Simulation summary

CuAu-ordered InGaP2 (space group #115), manganese substituting for indium
functional: r²SCAN, against HSE06's band edges
donor energy level below the bottom of the conduction band: 1.68 eV
acceptor energy level EA measured from the top of the valence band: 0.55 eV
depth of the defect's deepest level from the nearer band edge: 0.55 eV

(151)-oriented LiNi3AlO5 surface (space group #12)
functional: r²SCAN+U
surface energy σ: 1.06 J/m2

InAlSe2 (space group #140)
functional: r²SCAN+rVV10
heat of formation: -0.78 eV/atom

ZrSnO4 (space group #13)
functional: DFT-r2SCAN
heat of formation: -2.77 eV/atom

Sr7MgTa32O88 (space group #149)
functional: DFT-r2SCAN
heat of formation: -3.20 eV/atom

alpha-Al4SiC4
functional: DFT-r2SCAN
elastic shear modulus: 136 GPa
tensile modulus: 325 GPa

BaGaBi2 (space group #66)
functional: HSE06 with spin-orbit coupling
HSE06 energy gap without minus with spin-orbit interaction: 0.00 eV

(010)-oriented Y2NiIn2Sn4 surface (space group #65)
functional: DFT-r2SCAN
remark: on the Y side of (010), nearest to Sn and Y
H2O dissociation barrier relative to the adsorbed molecule at the r2SCAN level: 0.72 eV
TS energy for H2O bond scission calculated with the r2SCAN meta-GGA: -0.153 eV

Zr4Cu3 (space group I4/mmm), (101) surface
functional: DFT-r2SCAN
surface energy σ: 1.95 J/m2

Ti(CO3)2 (space group Pa-3), (201) surface
functional: DFT-r2SCAN
remark: perhaps lowered by a distortion
surface energy σ: 0.84 J/m2

Ag8Cd3Ge4WTe12Se4 (space group #8)
functional: r²SCAN+rVV10
magnetic moment: 0.00 μB per atom

Mn3Ru (space group Cmcm), (100) surface
functional: DFT-r2SCAN
surface energy σ: 2.05 J/m2

Ru4AlGe3 (space group #146)
functional: DFT-r2SCAN
heat of formation: -0.36 eV/atom

MgTiN2 (space group #166)
functional: derived from r²SCAN+rVV10, and from the RPA on the lowest face (on RPBE's orbitals, with r²SCAN+rVV10's relaxation)
RPA Griffith toughness: 1.036 MPa √m

Pt2In3 (space group P-3m1), (01-11) surface
functional: DFT-r2SCAN
r²SCAN adsorption energy of O: 1.39 eV
ΔE_CO* (r2SCAN): -1.01 eV
r²SCAN adsorption energy difference ΔE_O − ΔE_CO: 2.406 eV

MgIn2Se4 (space group R-3m)
functional: r²SCAN+rVV10
average volume per atom: 27.1 Å^3/atom

La2ZnGe3 (space group #44)
functional: DFT-r2SCAN
average volume per atom: 23.3 Å^3/atom

(110)-oriented Cs2NaGdCl6 double perovskite surface
functional: DFT-r2SCAN
E_vac − E_VBM: 7.20 eV

(102)-oriented ZnGa2SiAs4 surface (space group #121)
functional: DFT-r2SCAN
remark: on (102), next to As and Ga
H2 dissociation barrier relative to the adsorbed molecule at the r2SCAN level: 0.59 eV
DFT-r2SCAN reaction barrier for H2 dissociation starting from the free molecule and clean surface: 0.543 eV
energy of dissociatively adsorbed H2 with adjacent fragments, using the r²SCAN functional: -0.33 eV
TS energy for H2 bond scission calculated with the r2SCAN meta-GGA: 0.54 eV

Mg3Ga2S6 (space group R-3m)
functional: DFT-r2SCAN
elastic shear modulus: 23 GPa
tensile modulus: 57 GPa

(021)-oriented Li4PdSn surface (space group #63)
functional: DFT-r2SCAN
electron work function: 2.91 eV

(2-1-12)-oriented SrGeTeO6 surface (space group #149)
functional: DFT-r2SCAN
surface energy σ: 1.03 J/m2

Ba3SnO5 (space group P4/ncc), K on Ba's site
functional: r²SCAN, against HSE06's band edges
depth of the impurity acceptor level above the top of the valence band: 0.85 eV
depth of the defect's deepest level from the nearer band edge: 0.85 eV

CaNiGe (space group #129)
functional: DFT-r2SCAN
density: 4.98 g cm⁻³
formation energy with respect to competing phases: 21 meV per atom
crystal binding energy relative to isolated atoms: 4.10 eV/atom
density of states at the Fermi level: 0.70 per eV per atom

Bi2Se3 (space group #12), gallium at an interstitial site
functional: a hydrogen-like model (on r²SCAN+rVV10's band mass)
remark: a hydrogen-like estimate
donor energy level below the bottom of the conduction band: 0.00 eV

(116)-oriented HfNi2Al5 surface (space group #139), without spin polarization
functional: DFT-r2SCAN
electron work function: 4.26 eV

Tl3Co(NO2)6 (space group #202)
functional: PBEsol with ACBN0's U's
calculated energy gap Eg at the ACBN0 level: 1.19 eV

(21-30)-oriented PrPt5 surface (space group #191)
functional: DFT-r2SCAN
electron work function: 4.17 eV

Ba5Co5O14 (space group #5)
functional: r²SCAN+U
elastic shear modulus: 55 GPa
tensile modulus: 140 GPa

Cu6Zn5Ge (space group #10)
functional: r²SCAN+rVV10
density: 8.65 g cm⁻³
formation energy with respect to competing phases: 39 meV per atom
crystal binding energy relative to isolated atoms: 3.16 eV/atom
density of states at the Fermi level: 0.24 per eV per atom

LaCuOSe (space group #129)
functional: DFT-r2SCAN
calculated band gap: 1.84 eV
experiment: band gap = 2.8 eV (ZrCuSiAs type)

Cu16In7BO32 (space group #5)
functional: r²SCAN+U
remark: the magnetic order is undecided
maximum on-site magnetic moment: 0.63 μ_B
μ0M: 0.00 T
energy by which FM order is favored over the best competing order: -9 meV per magnetic atom